Calculated properties

According to r2SCAN+rVV10, the band of the Si-O stretch of OH bonded to Si (mixed with the motion of the slab's own bonds; bend of OH bonded to Si; the higher in wavenumber of 2 such; 6 modes per cell) at the reacting site after the step Hf-O-H* + HfCl4 → Hf-O-HfCl3* + HCl (earlier: HfCl4 binds at O-H and loses Cl as HCl, then H2O replaces the grafted group's Cl with OH, releasing HCl (three times)) on α-cristobalite SiO2(101) with 4.9 single silanols per nm² (1.6 nm² cell) (remark: not checked against measurements; the product may have lower forms) has a per-cell infrared absorption intensity for light polarized normal to the surface of 120 km/mol.